First-principles data

* ScGaO3 in P63cm, wavelength: 589: HSE06 with independent particles, at long wavelengths independent-particle refractive index n(λ → ∞) from the HSE06 band structure 1.91, long-wavelength birefringence in the independent-particle approximation with HSE06 bands 0.019